DFT results

Formula	Space group	Theory	Result
Hf₃ZrPt₄	#6	DFT-r2SCAN	elastic constant C44 81.6 GPa; elastic constant C55 38.1 GPa; elastic constant C66 88.7 GPa; elastic constant C15 -1.4 GPa; elastic constant C25 0.8 GPa; elastic constant C35 2.5 GPa
TiAsTe	#71	DFT-r2SCAN	imaginary dielectric function ε2 (interband only) at 0.5 eV 26; imaginary dielectric function ε2 (interband only) at 0.75 eV 21; imaginary dielectric function ε2 (interband only) at 1 eV 30; imaginary dielectric function ε2 (interband only) at 1.25 eV 43; imaginary dielectric function ε2 (interband only) at 1.5 eV 27; imaginary dielectric function ε2 (interband only) at 2 eV 20